DFT results

MgGa2Te4 (space group R-3m); DFT (LDA); calculated Eg: 0.0 eV
CsHO (space group Pnma), (100) surface, 8.8 Å film; DFT (PBEsol); electron affinity (EA): 0.8 eV